Computed values

According to TASK, an N-vacancy–2H complex near the interface of an Al2O3 overlayer on GaN(0001) (0.9 Å inside GaN from interface 2, Al2O3/GaN on the (000-1) N face) (remark: one site in one model; a metastable level in HSE06; the passivant doesn't stay bonded at the defect; includes a wider rearrangement of the stack; the defect moves or rebonds away from this site; an unsure charge correction; the same calculation in HSE06 missed its lab check) has an ε(+5/+4) − E_VBM, GaN of 2.11 eV. At the HISS level, Ga on Si's site near the interface of Si3N4 on the polar faces of GaN (4.0 Å into the amorphous Si3N4 from interface 1, the Ga face, (0001), of GaN against Si3N4, at a site bonded to 4 N) (remark: one site in one model; its rebonding leaves an atom further out short of a bond; involves a charge at which the stack's own anions bond to each other; the same calculation in HSE06 missed its lab check) shows an ε(+1/-1) − E_VBM, GaN of 1.36 eV. According to TASK, interstitial H near the Al2SiO5/GaN(0001) interface (a-Al2SiO5/GaN(000-1) (N face) interface 2, 2.8 Å into the a-Al2SiO5, 1 O bonded at q = +1, 1 Al bonded at q = -1) (remark: one site in one model; a metastable level in HSE06; not converged with the cell's size; the same calculation in HSE06 missed its lab check) has an ε(0/-1) − E_VBM, GaN of 1.36 eV. According to HISS, an interfacial N-vacancy–F complex in the coherently strained Al0.25Ga0.75N/GaN(0001) heterostructure (1.0 Å into the Al0.25Ga0.75N from interface 1, the Ga face, (0001), of GaN against Al0.25Ga0.75N) (remark: one site in one model; the same calculation in HSE06 missed its lab check) has an ε(+2/0) − E_VBM, GaN of 3.22 eV. According to HISS, a Ga vacancy with added 3 H near the interface of SiO2 on the polar faces of GaN (3.3 Å into the GaN from interface 1, the Ga face, (0001), of GaN against SiO2) (remark: one site in one model; the same calculation in HSE06 missed its lab check) has an ε(+1/0) − E_VBM, GaN of 0.75 eV.